Simulation summary

DMAS on bare Ru(10-10), coverage 1.09 per nm², reacted: split into SiC2H6N (on Ru) and 3 × H (on Ru), 3 Si-H bonds opened / r²SCAN+rVV10 / nonlocal correlation contribution to the adsorption energy (dispersion) -0.54 eV
atomic Cl adsorbed on 4H-SiC(0001), with one H on each top Si atom, coverage 1.02 per nm², reacted: HCl (with H from the surface, unbound) / r²SCAN+rVV10 / nonlocal correlation contribution to the adsorption energy (dispersion) -0.09 eV
Ru(EtCp)2 adsorbed on fluorinated rutile SnO2(110), with 4.7 terminal F and 4.7 bridging F per nm², molecularly adsorbed at 0.78 per nm² / r²SCAN+rVV10 (remark: the gap nearly closes, so it's sensitive to the cell and method) / nonlocal correlation contribution to the adsorption energy (dispersion) -0.67 eV